crystal & space group & method & refractive index at long wavelengths & electronic permittivity & refractive index at 589 nm & birefringence at long wavelengths & birefringence at 589 nm & onset of direct absorption at 1 per μm [eV] \\
\hline
Bi2CdO6 & P321 & r2SCAN shifted to the HSE06 gap & 2.40 & 5.76 & 2.52 & 0.004 & 0.187 & 1.21 \\